Q: What does DFT (PBEsol) give for the band of the rock of CH3 bonded to C (mixed with the C-C stretch of CH3 bonded to C; the 4th highest in wavenumber of 5 such; 2 modes per cell) at the reacting site after the step O-HfCl3* + tBuOH → O-HfCl2(OtBu)* + HCl (earlier: HfCl4 binds at O-H and loses Cl as HCl) on α-cristobalite SiO2(101) with 4.9 single silanols per nm² (1.6 nm² cell) (remark: not checked against measurements; the product may have lower forms; rough, from few k-points)?
A: The infrared intensity (per cell, summed over both in-plane directions) is 2.8 km/mol.